Within r²SCAN, IrPd (space group #70) is found to have a volume of 14 Å³ per atom.
Within WC, Ge_Au in L10 AuCu (space group #123) (with 12.5% germanium) is found to have a density of states within about 0.4 eV of the Fermi level of 0.298 states/eV per atom.
The (110) surface plane of Rb4HfTe4 (space group #121) (film thickness 20.9 Å) was studied in HSE, where its surface energy equals 0.2 J/m².
Within N12, the (101) surface of V8Sn (space group I4/mmm) (8.6 Å film) (remark: doubtful: it includes the strain energy of another functional's geometry) is found to have a surface energy of 2.4 J/m².